Computed values

formula & method & result \\
\hline
Ti4O5(001)/RuO2(100) & r²SCAN+rVV10 & work of separation W_sep 3.92 J m⁻²; shortest interfacial contact distance 1.70 Å; contact potential across the interface -3.73 eV \\
Ca2Si(011)/cubic LaAlO3(110) & r²SCAN+rVV10 & work of separation W_sep 1.08 J m⁻²; shortest interfacial contact distance 2.34 Å; interfacial dipole shift -0.237 eV \\